Simulation summary

At the r2SCAN level, SrPbSn2O6 (space group R3) (uniaxial strain ∥ [0001]: +1.6%, transverse dimensions constant) shows a static dielectric constant of 13.2.
At the r2SCAN level, LiLa2AgO2Se2 (space group P-4m2) shows a static dielectric constant of 18.2.
According to r2SCAN, ramsdellite TiO2 (under biaxial strain of +2.4% in the (100) plane) has a static dielectric constant of 102.6. Experiment gives unstrained TiO2 (rutile, P42/mnm) a static permittivity of 173 (single crystal, along the principal crystal axis).
At the PBEsol level, AlSiO3 (space group P-31m) shows a static dielectric constant of 7.2.
At the PBEsol level, CdHgZn2S4 (space group Cm) (+0.75% [010] uniaxial strain) (remark: doubtful) shows a static dielectric constant of 11.5.
At the r2SCAN level, Ag2CdSnBr6 (space group R3) (in the Na2CdSnBr6 lattice) shows a static dielectric constant of 24.7.
At the r²SCAN+D4 level, KInO2 (space group P6_3/mmc) (under biaxial strain of +2% in the (11-20) plane) shows a static dielectric constant of 10.1.
At the r²SCAN+D3(BJ)-ATM level, KNaZnTe2 (space group I-4m2) shows a static dielectric constant of 16.5.
According to r2SCAN, Cs3RbLi2P2 (space group Pm) has a static dielectric constant of 13.8.
According to PBEsol, LiZn2GaS4 (space group I-42m) (at 5 GPa) has a static dielectric constant of 8.0.
According to PBEsol, Li2LuO6I (space group R-3) (at 8 GPa) has a static dielectric constant of 13.4.
At the r2SCAN level, ScInSe2O6F2 (space group Pm) shows a static dielectric constant of 8.8.